First-principles data

We ran PBEsol on Ba1 Cu3 O4 (space group Pm-3n) and found that its calculated band gap is 0.00 eV.
We ran r²SCAN+rVV10 on a (10-10)-oriented Ni1 Pt1 Y1 surface (space group P-62m) (slab thickness = 17.6 Å) (remark: doubtful: it includes the strain energy of another functional's geometry) and found that its E_surf is 1.95 J m-2.
We ran HSE06+D3 on a sheet of AlIn2Se3 (space group P1) (2 layers) and found that its calculated band gap is 2.36 eV.
When a (11-20)-oriented Al3 As3 Ga1 Sb1 surface (space group P3m1) (slab thickness = 10.2 Å) is calculated with LDA, the electron affinity (EA) is 4.03 eV.
When a neutral Al vacancy in Mg4AlSn (space group P4/mmm) (24-atom cell) is calculated with mTASK, the density of states within about 0.4 eV of the Fermi energy is 0.233 states/eV per atom.
When Co2 Fe1 Pt1 (space group P4/mmm) is calculated with BEEF-vdW, the density of states within about 0.4 eV of the Fermi energy is 0.986 states/eV per atom, the spin polarization near the Fermi level is -58.11 % and the maximum local spin moment is 2.839 μ_B.
When neutral interstitial Sn (Sn_i) in Pb5 S6 Sn1 (space group C2/m) (pure-element reservoirs, 36-atom supercell) is calculated with HSE06 (remark: doubtful: it includes the strain energy of another functional's geometry), the energy of formation is 2.42 eV.
We ran r2SCAN on a (0 1 0)-oriented Mo3 Ta1 W1 surface (space group Cm) (slab thickness = 8.9 Å) and found that its E_vac − EF is 4.62 eV.
When a neutral Si-on-Ge antisite (SiGe) (next to 2 Ge and 2 Sn) in Ge5 Si2 Sn5 (space group Cm) (pure-element reservoirs, 36-atom supercell) is calculated with PBEsol (remark: doubtful: it relaxed to a cell whose proportions differ from the given one's by over 8%), the energy of formation is 0.12 eV.
We ran HSE03 on Pt incorporated on the Co sublattice (PtCo) (next to 3 Co and 5 Ni) in Co5 Ni5 Y2 (space group Pmmm) (on 1 of 10 sublattice sites) (remark: doubtful: the cells may be in different spin or electronic states, so their differences needn't come from the stated change) and found that its density of states within about 0.4 eV of the Fermi energy is 0.385 states/eV per atom, its spin polarization near the Fermi level is -27.73 %, its total spin magnetic moment of the cell is 21 μ_B and its maximum local spin moment is 2.177 μ_B.
We ran HSE06 on the (110) surface of ScHf4Zn5 (space group P4/mmm) (4.6 Å film) and found that its calculated band gap is 0.00 eV.
When a neutral Cu-on-Ir antisite (CuIr) (next to 12 Ir) in Cu1 Ir3 (space group P4/mmm) (32-atom cell, Cu-rich growth conditions) is calculated with r²SCAN+SOC, the energy of formation is 0.85 eV.